DFT results

## gas-phase dissociation SiPhCl3 → SiCl3 + Ph
ωB97M-V//ωB97X-D3(BJ) results
remark: not checked against measurements
D_0: 4.45 eV

## the gas-phase dissociation Hf(EtCp)(NMe2) → Hf(EtCp) + NMe2
r²SCAN-D4//ωB97X-D3(BJ) results
remark: not checked against measurements
D_0: 3.74 eV

## dissociation of gaseous B(CF3)Cl2 into BCl2 and CF3
PBE0-D3(BJ)//ωB97X-D3(BJ) results
remark: not checked against measurements
D_0: 4.08 eV

## gas-phase dissociation SiH2(py) → SiH2 + pyridine, py: pyridine
CCSD(T)//ωB97X-D3(BJ) results
remark: not checked against measurements
D_0: 1.28 eV

## the gas-phase dissociation TiCp → Ti + Cp
CCSD(T)//ωB97X-D3(BJ) results
remark: not checked against measurements; a ground state's spin is unsure
D_0: 3.60 eV

## gas-phase atomization of RuF to Ru + F
ωB97M-V//ωB97X-D3(BJ) results
remark: not checked against measurements; includes a large, rough spin-orbit shift; an atom's spin-orbit lowering may be too small
D_0: 4.55 eV

## the gas-phase dissociation ZrCp2Me2 → ZrCp2Me + CH3
ωB97M-V//ωB97X-D3(BJ) results
remark: not checked against measurements
D_0: 2.64 eV

## gas-phase dissociation ZnCpEt → ZnCp + C2H5
r²SCAN-D4//ωB97X-D3(BJ) results
remark: not checked against measurements
D_0: 2.59 eV

## dissociation of gaseous IrH(CO)3 into IrH(CO)2 and CO
CCSD(T)//ωB97X-D3(BJ) results
remark: not checked against measurements
D_0: 1.88 eV

## dissociation of CuCl(NH2) into Cu(NH2) and Cl in the gas phase
PBE0-D3(BJ)//ωB97X-D3(BJ) results
remark: not checked against measurements; the double hybrid and the other functionals disagree
D_0: 3.65 eV

## gas-phase dissociation c-C4H2F4 → C4H2F3 (SMILES F[C]1C=CC1(F)F) + F, parent molecule: 3,3,4,4-tetrafluorocyclobutene
B2GP-PLYP-D3(BJ)//ωB97X-D3(BJ) results
remark: not checked against measurements
D_0: 4.85 eV

## dissociation of gaseous Ti(NH2)3 into Ti(NH2)2 and NH2
ωB97M-V//ωB97X-D3(BJ) results
remark: not checked against measurements
D_0: 4.07 eV

## dissociation of NiBr2 into NiBr and Br in the gas phase
ωB97M-V//ωB97X-D3(BJ) results
remark: not checked against measurements
D_0: 3.01 eV

## dissociation of (SiH3)2O into SiH2(OSiH3) and H in the gas phase
ωB97M-V//ωB97X-D3(BJ) results
remark: not checked against measurements
D_0: 3.97 eV

## gas-phase dissociation Ga(iPr)3 → Ga(iPr)2 + iPr
B2GP-PLYP-D3(BJ)//ωB97X-D3(BJ) results
remark: not checked against measurements
D_0: 2.76 eV

## the gas-phase dissociation ZnEt(tBu) → ZnEt + tBu
PBE0-D3(BJ)//ωB97X-D3(BJ) results
remark: not checked against measurements
D_0: 2.29 eV

## dissociation of gaseous SiF2(OH)2 into SiF2(OH) and OH
ωB97M-V//ωB97X-D3(BJ) results
remark: not checked against measurements
D_0: 5.95 eV

## the gas-phase dissociation GaH2(NEtMe) → GaH2 + NEtMe
ωB97M-V//ωB97X-D3(BJ) results
remark: not checked against measurements
D_0: 3.36 eV

## gas-phase dissociation HfCp(OMe) → Hf(OMe) + Cp
ωB97M-V//ωB97X-D3(BJ) results
remark: not checked against measurements; spin-contaminated
D_0: 4.31 eV

## gas-phase dissociation Se(NH2)(NEtMe) → Se(NH2) + NEtMe
PBE0-D3(BJ)//ωB97X-D3(BJ) results
remark: not checked against measurements
D_0: 1.83 eV

## dissociation of WF2Cl3 into WF2Cl2 and Cl in the gas phase
CCSD(T)//ωB97X-D3(BJ) results
remark: not checked against measurements
D_0: 3.33 eV

## the gas-phase dissociation InMe3(OH2) → InMe3 + H2O
ωB97M-V//ωB97X-D3(BJ) results
remark: not checked against measurements
D_0: 0.40 eV

## the gas-phase dissociation GaH(OtBu) → Ga(OtBu) + H
r²SCAN-D4//ωB97X-D3(BJ) results
remark: not checked against measurements
D_0: 1.21 eV

## dissociation of HfFCl into HfF and Cl in the gas phase
PBE0-D3(BJ)//ωB97X-D3(BJ) results
remark: not checked against measurements
D_0: 5.04 eV

## dissociation of AsH2I into AsH2 and I in the gas phase
r²SCAN-D4//ωB97X-D3(BJ) results
remark: not checked against measurements
D_0: 2.04 eV

## gas-phase dissociation CH3CF=CH2 → CH2=CF + CH3, parent molecule: 2-fluoropropene
ωB97M-V//ωB97X-D3(BJ) results
remark: not checked against measurements
D_0: 4.59 eV

## the gas-phase dissociation Sb(vinyl)Cl2 → Sb(vinyl)Cl + Cl
B2GP-PLYP-D3(BJ)//ωB97X-D3(BJ) results
remark: not checked against measurements
D_0: 3.33 eV

## dissociation of gaseous HfCl3(O2CH) into HfCl3 and O2CH
B2GP-PLYP-D3(BJ)//ωB97X-D3(BJ) results
remark: not checked against measurements
D_0: 5.84 eV

## the gas-phase dissociation ZrF(NMe2)2 → Zr(NMe2)2 + F
ωB97M-V//ωB97X-D3(BJ) results
remark: not checked against measurements; a ground state's spin is unsure; spin-contaminated
D_0: 6.92 eV

## the gas-phase dissociation Mo(CO)2(PH3) → Mo(CO)2 + PH3
ωB97M-V//ωB97X-D3(BJ) results
remark: not checked against measurements; a ground state's spin is unsure
D_0: 1.76 eV

## the gas-phase dissociation GeHMeCl → GeMeCl + H
r²SCAN-D4//ωB97X-D3(BJ) results
remark: not checked against measurements
D_0: 1.96 eV

## gas-phase dissociation AsCl2(NHtBu) → AsCl(NHtBu) + Cl
B2GP-PLYP-D3(BJ)//ωB97X-D3(BJ) results
remark: not checked against measurements
D_0: 3.28 eV